Simulation summary

Q: What does PBE+D3(BJ) give for monoclinic Mg2Cd2SeS3 in No. 8 (remark: doubtful: it includes the strain energy of another functional's geometry)?
A: The energy of mixing from MgCdS2 and MgCdSe2 in the P3m1 structure is 8.935 meV/atom.